ilmenite CdSnO$_{3}$ (R$\bar{3}$) by AM05 (remark: doubtful) -> mean electronic dielectric constant ε$_{∞}$ 4.814, static refractive index n(0) averaged over directions 2.194
Zr$_{2}$TaN$_{3}$ (Immm) by r²SCAN -> calculated energy band gap 0.00 eV